Computed values

HSEsol run on CsGaSe2 [No. 119] finished: volume per atom = 28.5 Å3/atom
HSE06 run on CsAuF6 [No. 216] finished: theoretical bandgap energy = 4.71 eV
r2SCAN run on Pr10Si6O20(CN2)N4 [No. 2] (remark: 4f moments left out) finished: magnetic moment = 0.00 μ_B/atom
r2SCAN run on MnFe2S4 [No. 82] finished: magnetic moment = 0.71 μ_B/atom
r2SCAN run on UCo [No. 51] finished: shear modulus G = 69.3 GPa, modulus of elasticity = 175 GPa
r2SCAN+rVV10 run on MgVO2 [No. 164] finished: maximum local magnetic moment = 2.09 μB, μ_0M_s = 0.00 T, energy change from FM to the most stable non-FM ordering = -405 meV per magnetic atom
r2SCAN run on FrRaBiThO6 [P42/mmc] finished: ΔHf = -2.44 eV atom⁻¹
PBE run on Mo3O5F [No. 31] finished: mass per unit volume = 6.26 g/cm³, signed distance to the hull of all other phases (positive above) = 93 meV per atom, atomization energy per atom = 5.82 eV atom⁻¹, N(EF) = 0.37 per eV per atom
r2SCAN run on ZrMoSb [No. 62] finished: ΔHf = -0.36 eV atom⁻¹
r2SCAN run on CoOsSbO6 [P42nm] finished: volume per atom = 10.9 Å3/atom
PBE run on ZnP2O6 [No. 121] finished: mass per unit volume = 2.13 g/cm³, signed distance to the hull of all other phases (positive above) = -47 meV per atom, atomization energy per atom = 4.99 eV atom⁻¹ [expt.: ZnP2O6 (amorphous): density 2.88 g/cm³ (melt-quenched glass)]
r2SCAN run on VTc2Rh [No. 25] finished: ΔHf = -0.13 eV atom⁻¹
HSE06 run on scheelite-type CaSeO4 finished: theoretical Eg^dir = 5.96 eV, mass per unit volume = 4.05 g/cm³, signed distance to the hull of all other phases (positive above) = 13 meV per atom [expt.: density 3.93 g/cm³ (tetragonal)]
r2SCAN+U run on LiFe2Cr3O8 [No. 160] finished: mass per unit volume = 4.64 g/cm³
r2SCAN+U run on FeP2O7 [No. 4] finished: maximum local magnetic moment = 4.03 μB, μ_0M_s = 0.00 T, energy change from FM to the most stable non-FM ordering = -11 meV per magnetic atom
r2SCAN run on KCuZnF6 [No. 148] finished: mass per unit volume = 3.93 g/cm³, atomization energy per atom = 3.58 eV atom⁻¹
r2SCAN run on CaSn2 [No. 63] finished: mass per unit volume = 5.55 g/cm³, signed distance to the hull of all other phases (positive above) = 121 meV per atom, atomization energy per atom = 3.30 eV atom⁻¹, N(EF) = 0.56 per eV per atom
r2SCANh run on K2ZnSiO4 [No. 82] finished: theoretical bandgap energy = 5.24 eV
r2SCAN+D4 run on BiIrS3 [No. 62] finished: mass per unit volume = 8.24 g/cm³, signed distance to the hull of all other phases (positive above) = 12 meV per atom
r2SCAN run on FrMnF3 [No. 194] finished: magnetic moment = 0.00 μ_B/atom
r2SCAN+U run on Li3Ni2RuO6 [C2] finished: maximum local magnetic moment = 1.67 μB, μ_0M_s = 0.00 T, energy change from FM to the most stable non-FM ordering = -39 meV per magnetic atom
r2SCAN+U run on Ba3Fe2O5 [No. 71] finished: volume per atom = 16.8 Å3/atom
r2SCAN+U run on Ba2MnPoO6 [No. 225] finished: signed distance to the hull of all other phases (positive above) = 25 meV per atom
r2SCAN run on ZrNH [No. 166] finished: volume per atom = 10.9 Å3/atom
PBE run on Na3Hg2 [P42/mnm] finished: ΔHf = -0.19 eV atom⁻¹ [expt.: formation enthalpy -94.4 kJ/mol]
r2SCAN run on Sr2Ca2Mg7N8 [No. 156] finished: ΔHf = -0.84 eV atom⁻¹
r2SCAN run on NbTcO4 [C2/m] finished: theoretical bandgap energy = 0.00 eV
r2SCAN0 run on BeCl2 [No. 199] finished: theoretical bandgap energy = 9.25 eV
r2SCAN+U run on MnOF [No. 62] finished: ΔHf = -2.28 eV atom⁻¹
r2SCAN+rVV10 run on CsMnIO6 [P312] finished: volume per atom = 16.4 Å3/atom
GW (G0W0@r2SCAN) run on orthorhombic LaTaO4, start: r²SCAN finished: theoretical bandgap energy = 5.36 eV
r2SCAN+rVV10 run on SiAs2S5 [No. 5] finished: theoretical bandgap energy = 2.53 eV